Calculated properties

When Ga3IrSe3 (Cm) is calculated with LAK, the calculated LAK band gap is 1.73 eV.